* K₄Pa₃SnO₁₂ (space group Im3̄m): r²SCAN magnetic moment 0.05 μB/atom
* Ca3Si2As4 (space group C2/c): r²SCAN mean Bader basin volume (Ca) 14.6 Å³, mean Bader basin volume (Si) 14.0 Å³, mean Bader basin volume (As) 36.2 Å³
* RbAcPd₆O₈ (space group Pm3̄): r²SCAN sunlight absorbed by an opaque piece 60 %, daylight through a 10 nm film 45 %, mean interband ε2 from 800 to 2500 nm 14
* W₂Al₅ (space group P4/mbm): r²SCAN mean Bader basin volume (W) 27.0 Å³, mean Bader basin volume (Al) 11.9 Å³
* LiY₄AgO₈ (space group Cmmm): r2SCAN shifted to the HSE06 gap onset of direct absorption at 1 per μm 3.34 eV, calculated onset above band gap 0.69 eV, onset of direct absorption at 10 per μm 3.76 eV, direct absorption at 589 nm 0.00 per μm, efficiency of an ideal solar cell 0.5 μm thick by direct absorption 2.4 %
* RbLi₂InBr₆ (space group R3̄): r2SCAN+rVV10 electron density of states mass 0.84 m_e, effective density of conduction states at 300 K 1.9e+19 per cm³, distance to the next conduction band 2.39 eV, hole mass 1.9 m_e, hole density of states mass 10 m_e, effective density of valence states at 300 K 8.5e+20 per cm³
* TlIn2TiI6 (space group P1): r2SCAN+U+rVV10 shifted to the HSE06 gap refractive index at long wavelengths 2.38, electronic permittivity 5.67, refractive index at 589 nm 2.61, birefringence at long wavelengths 0.166, birefringence at 589 nm 0.201, onset of direct absorption at 1 per μm 1.89 eV
* Pb₅S₂Br₆ (space group C2/m): r2SCAN+rVV10 electron effective mass 0.51 m_e
* TaCoGa (space group P6̄m2): r²SCAN interband ε2 (3 eV) 19, interband ε2 (5 eV) 12
* MoNiRh2 (space group Pmmn): r²SCAN plasma frequency 3.59 eV, rms Fermi velocity 3.06 ×10⁵ m/s, resistivity times mean free path 13.2 ×10⁻¹⁶ Ω m², lowest plasma frequency 2.79 eV, highest plasma frequency 4.30 eV, resistivity times mean free path along best axis 9.68 ×10⁻¹⁶ Ω m²
* BaNbS₃ (space group Pm3̄m): r²SCAN volume 23.2 Å³/atom
* HfTi3Rh2 (space group P4mm): r²SCAN calculated band gap with spin-orbit coupling 0.00 eV